DFT results

NH4BF4 (F-43m, #216) / the Bethe-Salpeter equation for an X-ray absorption spectrum (on r2SCAN's bands) / cross-section at the first peak of the B K edge by the Bethe-Salpeter equation 12.769 Mb
B5H9 (pentaborane) (I4mm, #107) / the Bethe-Salpeter equation for an X-ray absorption spectrum (on r2SCAN's bands) / cross-section at the first peak of the B K edge by the Bethe-Salpeter equation 4.548 Mb